the aqueous cleavage of the In-Sb bond of In(OH)2(H2O)-SbH2 (a cluster model of InSb) by water, 3 further explicit waters, in pure water, hydrolysis by ωB97M-V/SMD//B3LYP-D4 (remark: this method missed its lab check; B3LYP-D4 and ωB97M-V disagree, so the saddle may be misplaced; the metal has fewer neighbors than in many solids, so may react far more easily than its film; the metal may hold too few waters; ωB97M-V's barriers on metals are below measured ones) -> contribution of the gas-phase electronic energy to Δ‡G at T = 25 °C 155.4 kJ mol⁻¹, continuum solvation contribution to ΔG‡ at 25 °C -15.7 kJ mol⁻¹, thermal enthalpy part of the Gibbs energy barrier at 25 °C 1.9 kJ mol⁻¹, -TΔS term in the Gibbs free energy barrier at 25 °C -3.5 kJ mol⁻¹